{"formula": "ordered In0.25Al0.75P0.75Sb0.25", "sg": "R3m, no. 160", "case": "neutral Al vacancy (next to 1 P and 3 Sb), 32-atom cell", "xc": "r²SCAN+rVV10", "largest local spin magnetic moment μ_spin [μB]": 0.360}